Simulation summary

At the WC level, the (110) surface of LaTaN2O [Fmmm] (8.4 Å film) shows an EA of 3.47 eV.

According to HSE06@PBE, the (100) surface of Ga3P2As [I-4m2] (3.9 Å film) has an EA of 3.23 eV.